Formula; Symmetry; Functional; Real part of the dielectric function at 633 nm; Imaginary part of the dielectric function at 633 nm
BaPt2Ge; Pnma; r2SCAN; -0.38; 23
WNi₄Pt; F-43m; r2SCAN; -6.8; 38
TiTaCrIr; F-43m; r2SCAN; 4.2; 47
Ca₂Pd₄Sn₃Ge; P-4m2; r2SCAN; -12; 9.0